DFT results

Calculations on F on O's site in amorphous Ga-Zn oxide (Ga:Zn = 1:2) (mean over 4 sites with 1 Ga + 1 Zn around the defect's anion) with HSE (remark: a learned potential made the glass; not checked against measurements; a lower hop is often missed; one hop doesn't show how mobile it is; the sites that gave a value needn't be typical) yield a minimum Ea for a single F hop (q = +1) of 1.59 eV.
With LAK on r2SCAN geometries, we obtain for a Ga atom (with a share of the trapped electrons; neighbours O at 1.89, 1.94 and 1.95 Å; nearest metal Ga at 2.49 Å; 2.39 Å from the defect) at interstitial H (charge -1; as a hydroxyl; nearest metals Ga at 2.4 Å, Ga at 2.5 Å, Ga at 2.6 Å, Ga at 2.6 Å and Ga at 2.9 Å) in a-Ga-Zn-O (cation ratio Ga:Zn = 5:1) (remark: such values missed their lab check; a learned potential made the glass; metals trap two of the electrons; includes a lasting rearrangement of the glass) a ⁷¹Ga quadrupole coupling C_Q (eQV_zz/h) of -29.7 MHz and an asymmetry parameter η of the electric field gradient tensor of 0.26.
With one-shot HSE06 on r2SCAN+rVV10 orbitals and geometries, we obtain for a free-standing HfO₂ slab (parent phase: polar orthorhombic Pca21, orientation: (100), cation layers: 6) (polar axis: c, supercell: 1×2 (51 Å²), surfaces: bare, defects per supercell: 1 Ca_Hf + 1 V_O, dopant position: outermost cation layer) (remark: the same calculation in r2SCAN+rVV10 missed its lab check; the doped film is only metastable; the doped film is only metastable with the dopants in the middle; includes a rearrangement of a face with the dopants in the middle) a ΔE_seg(Ca) relative to the middle of the film, < 0 if favorable of -1.314 eV per Ca.
With r2SCAN+rVV10, we obtain for the band of the Si-O stretch of OH bonded to Si (mixed with the Si-O stretch of O bonded to Hf and Si; the higher in wavenumber of 2 such; one mode per cell) at the reacting site after the step O-H* + O-HfI3* → (O)2HfI2* + HI (earlier: HfI4 binds at O-H and loses I as HI) on amorphous SiO2 with 4.1 OH per nm² (1.5 nm² cell) (remark: such values missed their lab check in r2SCAN+rVV10; one small patch, and a learned potential made the glass; the product may have lower forms) a vibrational frequency in the harmonic approximation of 1023 cm-1.
Calculations on interstitial C next to interstitial H in C (space group Fd-3m) (net spin 0 μB at charge +1 and 1 μB at charge 0) with HSE (remark: such values missed their lab check) yield a PL FWHM (0 K, electron capture, initial charge +1) of 0.24 eV and a 0 K emission peak width (FWHM) for capture of a VBM hole by the 0 charge state of 0.23 eV.
With r2SCAN + Landauer transport, we obtain for Zn substituting for Ni at the Σ3 (111)[1-10] symmetric tilt grain boundary in CsCl-type NiAl (1.76 solute atoms per nm²) (remark: this method missed its lab check on pure metals' clean boundaries; may not be converged) an impurity-induced excess boundary resistance (resistance × area) of 0.037 fΩ m², a RA of 0.736 fΩ m², a ⟨R⟩, average electron reflection probability of 44.3 % and a conductance per area from the Landauer formula of 0.6017 ×10¹⁵ S/m².
Calculations on Co on B's site in BN (space group F-43m) (net spin 1 μB at charge +1 and 2 μB at charge 0) with DD-r2SCAN + one-dimensional multiphonon theory with HSE06 coupling (remark: from an extrapolated curve; such values missed their lab check badly, and real capture can be far faster) yield a direct non-radiative multiphonon capture cross-section for holes at 300 K, defect initially in charge state 0 of 3.5e-17 cm².
With r²SCAN, we obtain for Re replacing Be (Re(Be)) in bromellite (beryllium oxide) (remark: the spin is unsure) a N_unpaired (q = +4) of 1, a N_unpaired (q = +3) of 2, a N_unpaired (q = +2) of 1, a N_unpaired (q = +1) of 0.0, a N_unpaired (q = 0) of 1 and a N_unpaired (q = -1) of 2.